DFT results

Task: estimate the r2SCAN result for a phosphorus substitutional on oxygen (P_O) (site 3 of 7) in monoclinic Al2GeO9Ti2 (space group C2/m) (1 in 18).
Answer: substitution energy 4.73 eV

Task: estimate the SevenNet-0 (machine-learned potential) result for Ce4B3C5 (space group Pmm2).
Answer: K_0 130 GPa